Simulation summary

| Crystal | Symmetry | Case | Theory | Remark | Result |
|---|---|---|---|---|---|
| amorphous SiO₂ with a surface OH concentration of 4.1 × 10¹⁴ cm⁻² | - | etch step (*O)2SiF2 + HF(g) → (*O)SiF3 + *OH (HF breaking the Si-O back bond, with a neighbouring group of the surface as the proton's relay; once the site has reacted with 1 HF), Si site with initial d(Si–F) = 1.57, 1.58 Å and d(Si–O) = 1.59, 1.61 Å, 1.45 nm² supercell | RPBE//r2SCAN+rVV10 | not checked against measurements; one patch of a glass that a learned potential made; one site of one small amorphous model; the surface is metastable, as it has a lower form | ΔE_ads before reaction (negative if bound) -0.28 eV; E(product) − E(separated reactants) 0.03 eV; energy change of reaction from isolated reactants to product, best site found -0.48 eV |
| InGaZnO₄ (amorphous, low density, 5.24 g/cm³) | - | O atom (bonded to 1 Ga and 2 Zn at 1.82 to 1.99 Å), defect-free, melt-quenched sample 5 | HSE06 on r2SCAN geometries | such values missed their lab check; a learned potential made the glass | ¹⁷O quadrupole coupling C_Q (eQV_zz/h) 4.79 MHz |
| a-InGaZnO (In:Ga:Zn = 2:1:1) | - | In atom (neighbours O at 2.05, 2.14, 2.17, 2.32, 2.42 and 2.42 Å; nearest metal Zn at 3.19 Å; 2.65 Å from the defect) at interstitial H (charge +1; as a hydroxyl; nearest metals In at 2.6 Å, In at 2.7 Å, In at 2.7 Å, Zn at 2.8 Å and Ga at 3.2 Å) | r2SCAN ΔSCF | not checked against measurements; a learned potential made the glass; without the cell's charged background, about 0.2 eV higher per unit of positive charge | In 3d BE shift vs. mean In BE of the defect-free film 0.65 eV |
| the reaction Mo(HBr)N* → MoN* + HBr* on Mo/N-terminated β-Mo2N(001) | - | - | harmonic transition-state theory on optB88-vdW//rev-vdW-DF2 | the same calculation in rev-vdW-DF2 missed its lab check on barriers | base-10 logarithm of the forward reaction rate constant in s⁻¹ at 200 °C 10.4; base-10 logarithm of the forward reaction rate constant in s⁻¹ at 300 °C 10.8; base-10 logarithm of the forward reaction rate constant in s⁻¹ at 400 °C 11.0; 300 °C reverse rate constant per site at unit coverages, log10(k/s⁻¹) 12.3 |
| amorphous In-Ga-Zn oxide (In:Ga:Zn = 2:3:1) | - | O atom (bonded to 1 In, 1 Ga and 1 Zn; 2.86 Å from the defect) at an O vacancy holding two H (charge +2; as one H on metal and a hydroxyl; the missing O was bonded to 2 In, 1 Ga and 1 Zn; nearest metals Ga at 1.8 Å, In at 2.2 Å, Zn at 2.5 Å, In at 2.5 Å and In at 3.6 Å) | r2SCAN | not checked against measurements; a learned potential made the glass; without the cell's charged background, about 0.2 eV higher per unit of positive charge; with the core hole its sign may differ | initial-state chemical shift of the O 1s binding energy from its mean in the defect-free film 0.24 eV; defect-induced initial-state shift in the O 1s binding energy of the same atom 0.22 eV |
| diamond cubic elemental silicon | - | N–H complex (Nᵢ–Hᵢ), charge 0, C1 symmetry, local vibrational mode: the 2nd highest of 4, a bend or wag of H across its bond to N | r2SCAN | the structure may be metastable in r2SCAN | fraction of the mode's kinetic energy localized on the defect's H atom 0.87; fraction of the mode's kinetic energy localized on the defect's N atom 0.12; angle between ⟨111⟩ and the displacement of the defect H atom 7 degrees |
| AlN(0001) slab in which three of every four top aluminum atoms carry NH₂ and the fourth carries NH₃ | - | dichlorobis(cyclopentadienyl)hafnium adsorbed, 1.00 nm² supercell | optB88-vdW//r2SCAN+rVV10 | not checked against measurements; the polar slab has an unscreened field | adsorption energy for molecular (undissociated) adsorption, negative if favourable -0.87 eV |
| zinc-blende SiGe | No. 216 | silicon divacancy (v_{Si}–v_{Si}), ordered alloy, total magnetic moment 1 μB for q = +1 and 0 μB for q = 0 | HSE06 | the same atoms are lower as another defect; it has rearranged away from the named sites; the spin is unsure; may be a broken-symmetry spin state; such energies were too low in their lab check | vertical emission energy for radiative electron capture at charge state +1 0.88 eV; optical ionization energy (vertical) for hole detrapping from charge +1 0.21 eV |
| first intermediate in the aqueous cleavage of the Si-Si bond of SiH2(SiH3)-SiH3 (a cluster model of silicon) by OH⁻ with N(CH3)4⁺ | - | 3 further explicit waters, etchant at 1 mol/L, its parts already together, associative path; at this point: adduct | ωB97M-V/SMD//B3LYP-D4 | - | Wiberg bond order (WBO) of the silicon–silicon bond to the leaving group 0.96; net atomic charge of the silicon centre from intrinsic atomic orbitals 0.53 e; IAO charge on the leaving Si 0.31 e; Wiberg bond order of the new Si–O bond 0.39 |
| Al substituting for Ni at the coincidence interface of NiAl(110) with Si-terminated 3C-SiC(111) | - | one antisite atom per 1.16 nm², matched at 10:14 surface cells, rotated by 10.9°, SiC strained by 1.4% and -0.6% | r2SCAN | not checked against measurements; an idealized interface, with no sites tried inside the SiC; a lower, rearranged form isn't counted; a lower, rearranged form on a fracture surface isn't counted; includes a transfer of charge that parted faces wouldn't have | free-surface segregation energy from a substitutional site in bulk NiAl (negative if bound) (antisite atom on the SiC fracture surface) -0.97 eV |
| initially unpassivated molybdenum (110) surface with hydrogen adsorbed to an areal density of 28.6 atoms/nm² | - | 0.84 nm² surface cell | rev-vdW-DF2//r2SCAN+rVV10 | a rebuilt layer, which a real surface needn't reach; r2SCAN+rVV10 missed its lab check on level shifts | surface work function 5.22 eV; change in surface work function compared with the surface before modification 0.44 eV |
| c-boron nitride | - | interstitial Zr diffusion, path: the lowest for long-range travel, charge +2 | PBEsol | not checked against measurements | lowest eigenvalue of the saddle-point elastic dipole tensor relative to the orientation-averaged ground state (positive for lattice expansion) -15.9 eV; second-largest eigenvalue of the migration dipole tensor P_sad − ⟨P_gs⟩, ground state averaged over its orientations, positive sign for dilation -5.5 eV; largest principal value of the saddle-point elastic dipole tensor relative to the orientationally averaged ground-state dipole tensor (positive for lattice expansion) 7.7 eV |
| MoOCl_ads → MoO_ads + Cl_ads on silicon-terminated Mo₅Si₃(110) | - | - | harmonic transition-state theory on RPBE//rev-vdW-DF2 | no saddle, and the path may rise further | base-10 logarithm of the forward reaction rate constant in s⁻¹ at 200 °C 11.1; base-10 logarithm of the forward reaction rate constant in s⁻¹ at 300 °C 11.3; base-10 logarithm of the forward reaction rate constant in s⁻¹ at 400 °C 11.5; 300 °C reverse rate constant per site at unit coverages, log10(k/s⁻¹) 8.5 |
| the gas-phase dissociative electron attachment e⁻ + InMe2(NCO) → InMe(NCO)⁻ + CH3 | - | - | ωB97M-V//ωB97X-D3(BJ) | not checked against measurements | thermodynamic energy threshold E_thr at 0 K 0.48 eV |
| o-silicon monophosphide | - | - | r2SCAN+rVV10//rev-vdW-DF2 | not checked against measurements | formation free energy at 200 °C with harmonic phonons, referenced to solid Si and black phosphorus -0.169 eV per atom; formation free energy at 300 °C with harmonic phonons, referenced to solid Si and black phosphorus -0.168 eV per atom; formation free energy at 400 °C with harmonic phonons, referenced to solid Si and black phosphorus -0.167 eV per atom |
| NbPtGe | No. 62 | structure optimized with r2SCAN, axes chosen so that c > a > b | HSE06 | - | Sharvin conductance per unit area through the (111) plane 0.338 ×10¹⁵ S/m² |